First-principles data

a near-interface interstitial H atom in the pseudomorphic Al₀.₂₅Ga₀.₇₅As-on-GaAs(001) stack (distance from interface 1 0.1 Å into GaAs, charge +1 structure bonded to 1 As + 1 Ga, charge -1 structure bonded to 1 Ga) was studied in r2SCAN meta-GGA (remark: one site in one model; shallow levels aren't counted), where its lowest-energy charge state with the Fermi level at the GaAs valence band edge equals 1 e and its stable charge state for the Fermi level at the GaAs conduction band minimum equals -1 e.
an As vacancy near the interface of Al2O3 on Ga-terminated GaAs(001) (7.6 Å into the GaAs from interface 1, the upper cation-terminated (001) face of GaAs against Al2O3, at a site bonded to 4 Ga) was studied in HSE06 hybrid DFT (remark: one site in one model; shallow levels aren't counted; the defect moves or rebonds away from this site), where its lowest-energy charge state with the Fermi level at the GaAs valence band edge equals 1 e and its stable charge state for the Fermi level at the GaAs conduction band minimum equals -3 e.
an interface-adjacent H interstitial in the HfO₂/GaAs(110) heterostructure (0.2 Å into the GaAs from interface 2, the lower (110) face of GaAs against HfO2, bonded to 1 O at charge +1, bonded to 2 Hf at charge -1) was studied in HSE06 hybrid DFT (remark: one site in one model; shallow levels aren't counted; its depth differs with its charge), where its lowest-energy charge state with the Fermi level at the GaAs valence band edge equals 1 e and its stable charge state for the Fermi level at the GaAs conduction band minimum equals -1 e.